Formula  Symmetry  Method  Modulus of rigidity [GPa]  Elastic modulus [GPa]
Ho2Mg3Ni2  #65  r2SCAN meta-GGA  27  70
Ca2YW2O8(AsO4)  #88  r²SCAN+rVV10  46  122
Ni3C  R-3c  DFT (PBEsol)  75  203
Sc6N5  #12  r2SCAN meta-GGA  137  325
Ba2YFe3O8  P4/mmm  r²SCAN+U  75  192
Na6CrF12  #2  r2SCAN meta-GGA  11  29
Y4P3Se  #139  r2SCAN meta-GGA  64  155
Mg6InGa3  #11  r2SCAN meta-GGA  21  55
Sr2IrGa  #160  r2SCAN meta-GGA  10  26
SrAlGe  P-6m2  r2SCAN meta-GGA  39  94
NaCaPt4  F-43m  r2SCAN meta-GGA  70  180
Y4O  C2/c  r2SCAN meta-GGA  25  64
CoGa2O4  #227  r2SCAN meta-GGA  80  212
RbMn2Se4  #10  r2SCAN meta-GGA  10  28
Th5Ge4As  #71  r2SCAN meta-GGA  53  135
CaAu8Bi3  #160  r²SCAN+rVV10  26  73
Gd3Al5O12  #230  r2SCAN meta-GGA  109  273
AgMgGaTe3  #8  r2SCAN meta-GGA  15  40
HoFe3Ge2  #194  r2SCAN meta-GGA  58  150
NaCuZrS3  #62  r2SCAN meta-GGA  21  55
Pb2OSe  P21/m  r2SCAN meta-GGA  13  32
Na2Zn2O3  #96  r2SCAN meta-GGA  33  87
Ta2Cu  #140  r2SCAN meta-GGA  99  258
MgTaN2  I41/amd  r2SCAN meta-GGA  192  464
HfTi2  P6/mmm  DFT (PBEsol)  63  161
ZnIn  #63  r2SCAN meta-GGA  21  54
ThFe4Co  #187  r2SCAN meta-GGA  61  160
YbBr2  #225  r2SCAN meta-GGA  11  31
MnIr2  #71  r2SCAN meta-GGA  146  367
Ni4SiB  #11  r2SCAN meta-GGA  70  191
PbAu3O6  R-3  r2SCAN meta-GGA  39  104
SrEr2O4  #62  r2SCAN meta-GGA  74  188